Calculated properties

We ran r2SCAN on a (11-20) slab of CoIrRu2 (P-6m2) (6.7 Å film) and found that its density of states within about 0.2 eV of the Fermi level is 1.111 states/eV per atom, its spin polarisation near the Fermi level is 1.42 % and its largest spin moment on one atom is 2.133 μB.

When HfNTa (P4/nmm) is calculated with TASK, the density of states within about 0.2 eV of the Fermi level is 0.395 states/eV per atom.

We ran SOGGA on a (001) slab of CoPd2 (I4/mmm) (11.1 Å film) and found that its density of states within about 0.2 eV of the Fermi level is 1.104 states/eV per atom, its spin polarisation near the Fermi level is -66.81 % and its largest spin moment on one atom is 2.060 μB.

When LaPt (Fm-3m) is calculated with rev-vdW-DF2, the density of states within about 0.2 eV of the Fermi level is 0.506 states/eV per atom and the mean Fermi velocity is 7.373 10⁵ m/s.

When the (110) surface of TiNbC2 (P4/mmm) (4.4 Å film) is calculated with optB88-vdW, the density of states within about 0.2 eV of the Fermi level is 0.392 states/eV per atom.

When a (11-20) slab of AsPdY (P63mc) (6.4 Å film) is calculated with PBEsol, the density of states within about 0.2 eV of the Fermi level is 0.283 states/eV per atom.

We ran HSE06 on a (100) slab of Ca2Ga2Sr (P4/mbm) (12.3 Å film) (remark: doubtful) and found that its density of states within about 0.2 eV of the Fermi level is 0.631 states/eV per atom.

We ran HSE06 on the (110) surface of Rh2CuAl (Fm-3m) (6.3 Å film) and found that its density of states within about 0.2 eV of the Fermi level is 0.525 states/eV per atom.

We ran r2SCAN+rVV10 on a (0001) slab of CrRu3 (P63/mmc) (10.6 Å film) (remark: doubtful) and found that its density of states within about 0.2 eV of the Fermi level is 1.114 states/eV per atom, its spin polarisation near the Fermi level is 11.05 % and its largest spin moment on one atom is 3.167 μB.

When the (10-10) surface of β-Nb2C (P-31m) (10.9 Å film) is calculated with r2SCAN, the density of states within about 0.2 eV of the Fermi level is 0.534 states/eV per atom.

We ran HSE06 on a (11-20) slab of MoP4TaW2 (P-6m2) (4.8 Å film) and found that its density of states within about 0.2 eV of the Fermi level is 0.243 states/eV per atom.

When the (001) surface of ZrTe2 (C2/m) (14.5 Å film) is calculated with r2SCAN, the density of states within about 0.2 eV of the Fermi level is 0.267 states/eV per atom.

When a (110) slab of AgNiPt2 (P4/mmm) (5.8 Å film) is calculated with optPBE-vdW, the density of states within about 0.2 eV of the Fermi level is 1.450 states/eV per atom, the spin polarisation near the Fermi level is -48.74 % and the largest spin moment on one atom is 0.769 μB.

We ran r2SCAN on the (110) surface of RhCoZnSn (F-43m) (6.4 Å film) and found that its density of states within about 0.2 eV of the Fermi level is 0.510 states/eV per atom and its largest spin moment on one atom is 1.675 μB.

When the (010) surface of Fe5PtPdNi3 (Amm2) (5.4 Å film) is calculated with PBEsol, the density of states within about 0.2 eV of the Fermi level is 0.964 states/eV per atom and the largest spin moment on one atom is 3.089 μB.

We ran HISS on CoRh (P-3m1) and found that its density of states within about 0.2 eV of the Fermi level is 0.310 states/eV per atom, its spin polarisation near the Fermi level is -40.68 % and its largest spin moment on one atom is 2.279 μB.

We ran LDA on Cu4NiRh (P4/mmm) and found that its density of states within about 0.2 eV of the Fermi level is 0.844 states/eV per atom, its shear modulus (Hill average) is 75.27 GPa, its Young's modulus (Hill average) is 203.2 GPa, its elastic constant C11 is 326.2 GPa, its elastic constant C12 is 156.7 GPa and its elastic constant C13 is 204.5 GPa.

When a (10-10) slab of Ti5Zr (P-62m) (17.7 Å film) is calculated with PBEsol, the density of states within about 0.2 eV of the Fermi level is 1.327 states/eV per atom.

We ran PBEsol on the (11-20) surface of HfTaB4 (P6/mmm) (7.8 Å film) and found that its density of states within about 0.2 eV of the Fermi level is 0.214 states/eV per atom.

We ran r2SCAN+SOC on Ru2VZn (Fm-3m) and found that its density of states within about 0.2 eV of the Fermi level is 0.842 states/eV per atom and its mean Fermi velocity is 3.370 10⁵ m/s.

When a (101) slab of H2Hf2Pd (I4/mmm) (12.2 Å film) is calculated with r2SCAN+SOC, the density of states within about 0.2 eV of the Fermi level is 0.560 states/eV per atom.

When the (100) surface of Rh3Al (I4/mmm) (7.6 Å film) is calculated with BEEF-vdW, the density of states within about 0.2 eV of the Fermi level is 1.115 states/eV per atom.

When a (110) slab of LaPPt2Sn (P4/nmm) (4.5 Å film) is calculated with PBEsol (remark: doubtful), the density of states within about 0.2 eV of the Fermi level is 0.679 states/eV per atom.

We ran r2SCAN+D3(BJ)-ATM on a (10-10) slab of BiInO2 (R-3m) (8.7 Å film) and found that its density of states within about 0.2 eV of the Fermi level is 0.185 states/eV per atom.

We ran r2SCAN+SOC on a (10-10) slab of Pd2SbY (P63/mmc) (11.7 Å film) and found that its density of states within about 0.2 eV of the Fermi level is 0.608 states/eV per atom.

We ran BLYP on a (001) slab of Pt12W (Im-3) (11.1 Å film) and found that its density of states within about 0.2 eV of the Fermi level is 1.227 states/eV per atom.

When a two-dimensional (2D) nanosheet of Pt2S2Se4Ta (Cm) (2 layers) is calculated with r2SCAN+D3(BJ), the density of states within about 0.2 eV of the Fermi level is 0.429 states/eV per atom.

We ran LDA on Cl2Lu2Sn (P-3m1) and found that its density of states within about 0.2 eV of the Fermi level is 0.277 states/eV per atom.

When YSc2S3 (P-3m1) is calculated with r2SCAN, the density of states within about 0.2 eV of the Fermi level is 0.472 states/eV per atom.

When the (100) surface of NbW4 (C2/m) (13.0 Å film) is calculated with PBEsol, the density of states within about 0.2 eV of the Fermi level is 0.611 states/eV per atom.

When a (101) slab of PSnSr4 (P4/mmm) (17.4 Å film) is calculated with HSE06, the density of states within about 0.2 eV of the Fermi level is 0.425 states/eV per atom.

When the (110) surface of Sc3Ru2Ni (P4/mmm) (6.7 Å film) is calculated with vdW-DF3-opt2, the density of states within about 0.2 eV of the Fermi level is 0.836 states/eV per atom.